Computed values

Calculations on Fe3 Li2 O8 Sb1 (Cc) with r2SCAN+U yield a density of 4.83 g/cm³ and an energy above competing phases of 48 meV/atom. With DFT (r2SCAN), we obtain for Au3 In1 (P63/mmc) a density of 15.88 g/cm³, a cohesive energy of 3.30 eV/atom and a states at Fermi level of 0.33 per eV per atom. Calculations on B1 Re1 Ta1 (Pmma) with DFT-PBE yield a density of 16.56 g/cm³, an energy above competing phases of 13 meV/atom, a cohesive energy of 7.98 eV/atom and a states at Fermi level of 0.39 per eV per atom. Calculations on Zr2TiIn (P4/mmm) with DFT-PBE yield a density of 6.82 g/cm³, a cohesive energy of 5.19 eV/atom and a states at Fermi level of 0.89 per eV per atom. Calculations on Al1 Fe1 Na2 O4 (Pc) with DFT-PBE yield a density of 2.98 g/cm³, an energy above competing phases of 61 meV/atom and a cohesive energy of 4.86 eV/atom. With DFT (r2SCAN), we obtain for wurtzite-stannite Cu2MnGeSe4 a density of 5.30 g/cm³, an energy above competing phases of 12 meV/atom and a cohesive energy of 3.58 eV/atom. Experimentally, it has a density of 5.26 g/cm³ (orthorhombic, calculated from lattice parameters). Calculations on Lu1 Te3 Tl1 Zn1 (Cmcm) with r2SCAN+rVV10 yield a density of 7.49 g/cm³, an energy above competing phases of 17 meV/atom and a cohesive energy of 3.62 eV/atom. Calculations on orthorhombic perovskite CdHfO3 with DFT (r2SCAN) yield a density of 9.05 g/cm³, an energy above competing phases of 18 meV/atom and a cohesive energy of 5.96 eV/atom. Calculations on Tl3PS4 (P63) with DFT (r2SCAN) yield a density of 5.32 g/cm³, an energy above competing phases of 19 meV/atom and a cohesive energy of 3.19 eV/atom. As measured, Tl3PS4 (K3PS4 type, Pnma) has a density of 6.04 g/cm³ (X-ray density, X-ray diffraction). With r2SCAN+U+rVV10, we obtain for Ba1 Cr1 F5 Rb1 (I4/mmm) a density of 4.62 g/cm³. Calculations on Cs3ZnCl5 (I4/mcm) with DFT-PBE yield a density of 3.22 g/cm³, an energy above competing phases of -1 meV/atom and a cohesive energy of 2.96 eV/atom. With DFT (r2SCAN), we obtain for Cl4 Li4 Mn1 O1 (P3m1) a density of 2.51 g/cm³, an energy above competing phases of 38 meV/atom and a cohesive energy of 3.76 eV/atom. Calculations on Fe1 H1 Mo1 O5 (C2/c) with r2SCAN+U yield a density of 3.78 g/cm³ and an energy above competing phases of 0 meV/atom. With r2SCAN+rVV10, we obtain for H6 Pd1 Rb2 (Fm-3m) a density of 3.14 g/cm³, an energy above competing phases of -24 meV/atom and a cohesive energy of 2.52 eV/atom. With DFT (r2SCAN), we obtain for Pt1 Si4 Zr4 (C2/m) a density of 7.19 g/cm³, an energy above competing phases of 10 meV/atom, a cohesive energy of 6.29 eV/atom and a states at Fermi level of 0.53 per eV per atom. Calculations on Cl6 Cu1 Eu1 Rb2 (I4/mmm) with r2SCAN+rVV10 yield a density of 3.60 g/cm³, an energy above competing phases of 15 meV/atom, a cohesive energy of 3.66 eV/atom and a states at Fermi level of 0.44 per eV per atom. With DFT (r2SCAN), we obtain for Cu2 Si1 Te3 (Cc) a density of 5.73 g/cm³, an energy above competing phases of 19 meV/atom and a cohesive energy of 3.32 eV/atom. When Cu2 Si1 Te3 (cubic) is measured, the density is 5.47 g/cm³ (possibly tetragonal). Calculations on I1 Na1 O3 (Pnma) with DFT-PBE yield a density of 4.12 g/cm³, an energy above competing phases of 6 meV/atom and a cohesive energy of 3.22 eV/atom. Experimentally, it has a density of 4.3 g/cm³. With DFT (r2SCAN), we obtain for YCuAl2 (Cmcm) a density of 4.74 g/cm³, a cohesive energy of 4.29 eV/atom and a states at Fermi level of 0.34 per eV per atom. With r2SCAN+rVV10, we obtain for In2 Te3 (P21) a density of 4.95 g/cm³, an energy above competing phases of 40 meV/atom and a cohesive energy of 2.94 eV/atom. As measured, In2 Te3 (F-43m) has a density of 5.8 g/cm³ and a cohesive energy of 2.72 eV per atom (heats of formation). With r2SCAN+rVV10, we obtain for Ge1 Li3 Pd1 (P63mc) a density of 4.52 g/cm³, a cohesive energy of 3.12 eV/atom and a states at Fermi level of 0.19 per eV per atom. With DFT (r2SCAN), we obtain for Al4 Be3 O9 (Cm) a density of 3.53 g/cm³, an energy above competing phases of 114 meV/atom and a cohesive energy of 6.29 eV/atom. Calculations on Al1 Ni2 O6 Sb1 (R3) with r2SCAN+U yield a density of 6.03 g/cm³ and an energy above competing phases of 34 meV/atom. With DFT (r2SCAN), we obtain for cubic Li3Bi (Fm-3m) a density of 5.07 g/cm³, an energy above competing phases of 7 meV/atom and a cohesive energy of 2.38 eV/atom. In experiments on it, the density is 5.06 g/cm³ (Fm-3m). With r2SCAN+rVV10, we obtain for I4 K2 Pd1 (P4/mmm) a density of 4.05 g/cm³, an energy above competing phases of 34 meV/atom and a cohesive energy of 2.78 eV/atom. Calculations on B4 Os1 V3 (Pmm2) with DFT-PBE yield a density of 8.59 g/cm³, an energy above competing phases of 108 meV/atom, a cohesive energy of 6.81 eV/atom and a states at Fermi level of 0.64 per eV per atom. With r2SCAN+U, we obtain for MnAlO3 (P-1) a density of 4.58 g/cm³ and an energy above competing phases of 41 meV/atom. Calculations on ordered CsNaTe0.5Se0.5 (P4mm) with DFT (r2SCAN) yield a density of 3.86 g/cm³, an energy above competing phases of 10 meV/atom and a cohesive energy of 2.66 eV/atom. Calculations on Np1 Pt2 Si2 (I4/mmm) with DFT (r2SCAN) yield a density of 13.01 g/cm³, an energy above competing phases of 58 meV/atom, a cohesive energy of 5.98 eV/atom and a states at Fermi level of 0.66 per eV per atom. With DFT (r2SCAN), we obtain for YScPt2 (P63/mmc) a density of 10.71 g/cm³, an energy above competing phases of 69 meV/atom, a cohesive energy of 6.14 eV/atom and a states at Fermi level of 0.79 per eV per atom. Calculations on Ca1 Mg2 N2 (P-3m1) with r2SCAN+rVV10 yield a density of 2.99 g/cm³, an energy above competing phases of -56 meV/atom and a cohesive energy of 4.12 eV/atom. With DFT (r2SCAN), we obtain for Cu1 P1 Si1 Zr1 (P4/nmm) a density of 5.83 g/cm³, a cohesive energy of 5.20 eV/atom and a states at Fermi level of 0.139 per eV per atom.